adlayer of WCp on Si-terminated tetragonal WSi2(112), 1.66 nm² surface supercell by RPBE//rev-vdW-DF2 (remark: not checked against measurements; the surface itself rearranges; at best metastable in rev-vdW-DF2; a forced packing, past saturation) => average formation energy per adsorbate at a coverage of 5.4 nm⁻², relative to bulk W and gas-phase CH4 and H2 8.61 eV
H-covered (0001) face of 4H-SiC, reaction CH3(g) + H* → CH4(g) (abstraction by a radical) at a surface Si atom, surface cell area 0.98 nm² by ωB97M-V//r2SCAN+rVV10 with a CCSD(T) cluster correction (remark: r2SCAN+rVV10 missed its lab check on barriers) => Ea (relative to the adsorbed state) 0.30 eV, transition-state energy relative to the separated reactants 0.20 eV, reverse reaction barrier relative to the adsorbed product state 1.02 eV, maximum uphill energy along the full pathway through desorption, from any state to any later one 0.30 eV
MgO (Fm-3m), interstitial Cu, charge +1 by DFT (PBEsol) => Cu–O distance to the 4 nearest O neighbors 1.95 Å, Cu–Mg distance to the 4 nearest Mg neighbors 2.18 Å
TiCl4 adsorbate on the clean (110) surface of niobium, adsorbed without dissociation, 0.81/nm² by r2SCAN+rVV10 => net charge of the adsorbed species by Bader partitioning -1.99 e, ΔΦ_ads -0.77 eV
gas-phase reaction Sn(NEt2)4 + H2S → Sn(NEt2)3(SH) + HNEt2 by PBE0-D3(BJ) (remark: not checked against measurements) => enthalpy change of the reaction at 298 K -73.9 kJ/mol, ΔS_rxn at 298 K and 1 bar 57 J/(mol K)
Cl-covered Ge(111), reaction PH3(g) + Cl* → PH2* + HCl(g) (exchange with a surface group; the two bonds swap partners) at a surface Ge atom, 1.25 nm² cell by r2SCAN+rVV10 (remark: the saddle covers only a later part of the step) => R(P-Ge) in the transition-state geometry, new bond 2.34 Å, R(H-Cl) in the transition-state geometry, new bond 1.62 Å, TS bond length of the P–H bond that is cleaved 1.57 Å, TS bond length of the Ge–Cl bond that is cleaved 3.41 Å, lower bound on ν‡ (imaginary mode, absolute value) 559 cm⁻¹
hexagonal molybdenum monophosphide (P-6m2, No. 187), suspended 1.2 nm diameter [10-10]-oriented nanowire, 44-atom Mo22P22 repeat unit by DFT (r2SCAN) (remark: not checked against measurements; magnetic here, unlike the bulk, perhaps spuriously) => per-atom excess energy E_exc vs. bulk (0 K) 0.753 eV atom⁻¹, (E − E_bulk)/A at 0 K (A the nominal surface area) 2.51 J/m²
gaseous trichlorooxovanadium (VOCl3), O atom (bonded to V), isolated molecule by PBEsol ΔSCF on r2SCAN+rVV10 geometries (remark: its lab check passed, but lacked some of these elements) => O 1s photoelectron peak position on a vacuum-referenced binding-energy scale calibrated with one experimental line 538.52 eV, ΔEB(O 1s) relative to O bound to 2 H in H2O(g) -1.38 eV
monoclinic indium gallium zinc oxide (P2/m, No. 10), antimony atom occupying a gallium lattice site, Ga and Zn ordered in rows, charge +1, spin 1/2, about Cs symmetry, nucleus: Sb with 5 O at 1.94 to 2.15 Å, part of the defect and with the most spin by hybrid DFT (HSE06) (remark: this charge is never the stable one; the isotropic part lacks core polarization) => isotropic part of the ¹²¹Sb hyperfine tensor 10805 MHz, anisotropic ¹²¹Sb hyperfine constant b (A∥ = a + 2b) 80.9 MHz
gas-phase dissociation ScCl2(NEtMe) → ScCl(NEtMe) + Cl by B2GP-PLYP-D3(BJ)//ωB97X-D3(BJ) (remark: not checked against measurements) => BDE(0 K) 5.41 eV
amorphous SiO2 with a surface OH density of 4.1 nm⁻², band of the Si-O stretch of OH bonded to Si (mixed with the motion of the slab's own bonds; the lower in wavenumber of 2 such; one mode per cell) at the reacting site before the step O-H* + SiHCl3 → O-SiHCl2* + HCl, 1.5 nm² supercell by r2SCAN+rVV10 (remark: not checked against measurements; one small patch, and a learned potential made the glass; less sure, as it couples to atoms that were held) => IR intensity per cell with the field normal to the surface 10 km/mol
first intermediate in the aqueous cleavage of the Ge-Ge bond of Ge(GeH3)F2-GeH3 (a cluster model of germanium) by F⁻, 3 further explicit waters, etchant at 1 mol/L, associative path; at this point: adduct by B3LYP-D4/C-PCM => d(Ge–Ge) for the bond to the leaving group 2.448 Å